Calculated properties

r2SCAN gives TiTaC2 (titanium tantalum carbide) (P4/mmm) a formation energy from the elements of -0.9 eV atom⁻¹.